{"compound": "CdGa2GeN4", "space_group": "I-42m, No. 121", "method": "r2SCAN", "volumetric mass density [g/cm3]": 6.440, "average nearest-neighbor distance ⟨dNN⟩ [Å]": 1.937, "unit-cell parameter a [Å]": 4.701, "c [Å]": 8.881, "mean nearest-neighbour (NN) distance of gallium for a coordination number of 4 [Å]": 1.973}
{"compound": "CaCl8MgSr2", "space_group": "Immm, No. 71", "method": "r2SCAN", "ΔHf [eV/atom]": -2.58}